DFT results

## (100) surface of Si0.5Ge0.5 with each dimer capped by OH at silicon and H at germanium, the groups alternating sides along the row, surface Si atom (bonded to O and 2 Ge, and to 2 O of the adsorbate; 0.8 Å below the adsorbate-free surface's top heavy atom) beside intact adsorbed RuO4, adsorbate coverage of 0.82 per nm²
r2SCAN+rVV10 results
remark: one random arrangement of the alloy; at best metastable, as a reacted form is lower; a bond of the surface opens
r(Si-O): 1.77 Å
length of the shortest silicon–germanium bond: 2.46 Å
longest Si–Ge bond length: 2.53 Å
min. Si-O bond length (O in adsorbate): 1.68 Å
longest Si–O(ads) bond length: 1.75 Å